formula; space group; theory; imaginary part of the film's refractive index at 248 nm; film n at 248 nm
cubic V7Ge; Im-3m; r2SCAN, with independent particles; 3.20; 1.83
orthorhombic K2MnTe2; Ibam; r2SCAN with the gap of HSE06, with independent particles; 0.98; 2.41
hexagonal Y6FeSb2; P-62m; r2SCAN+rVV10, with independent particles; 2.21; 1.74
monoclinic Zn2MnTa2O8; C2/c; r2SCAN with the gap of HSE06, with independent particles; 0.37; 2.24
PuNi2Ge2; P4/nmm; r2SCAN, with independent particles; 2.23; 2.29
trigonal K3V3O8; P-3m1; r2SCAN+U with the gap of HSE06, with independent particles; 0.30; 2.26
hexagonal Sr4Pd5Zn3; P-6m2; r2SCAN, with independent particles; 1.65; 1.00
orthorhombic Ru2Zn3Sn2; Pnma; r2SCAN+rVV10, with independent particles; 2.82; 2.61
Sr2CuTeO6; I4/m; r2SCAN+U with the gap of HSE06, with independent particles; 0.32; 2.12
rhombohedral Nd2BiSb; R-3m; r2SCAN, with independent particles; 2.43; 1.98
monoclinic Sr2CoWO6; C2/m; r2SCAN+U with the gap of HSE06, with independent particles; 0.48; 2.77
BaAg2Sn2; I4/mmm; r2SCAN, with independent particles; 2.09; 1.55
rhombohedral Tl2In17; R-3m; r2SCAN, with independent particles; 2.32; 0.35
LaIn5; Immm; r2SCAN, with independent particles; 2.46; 0.87
tetragonal Hf2NbSi2; P4/mbm; r2SCAN, with independent particles; 2.25; 2.43
1T-ZrSe2; P-3m1; r2SCAN with the gap of HSE06, with independent particles; 1.51; 3.09
hexagonal LiYSn; P-62m; r2SCAN, with independent particles; 1.90; 1.76
monoclinic GdTaO4; P2/c; r2SCAN with the gap of HSE06, with independent particles; 0.00; 2.33
orthorhombic Fe13Pt3; Amm2; r2SCAN, with independent particles; 2.25; 1.39
cubic V3Re; Fm-3m; r2SCAN, with independent particles; 3.82; 1.95
orthorhombic Mn5Ga; Cmmm; r2SCAN, with independent particles; 2.54; 2.00
cubic PbSi3Te4; Pm-3m; r2SCAN+rVV10, with independent particles; 1.78; 0.53
hexagonal Nd2Ni2Cl; P6_3/mmc; r2SCAN, with independent particles; 1.55; 1.35
1T-TiSe2; -; r2SCAN+D4, with independent particles; 2.27; 1.74